Compound; Symmetry; Case; Method; Remark; Surface energy [J/m2]
Heusler AlMn₂V; Fm3̄m; (110) surface plane, 6.1 Å slab; DFT (r2SCAN); doubtful: it includes the strain energy of another functional's geometry; 2.00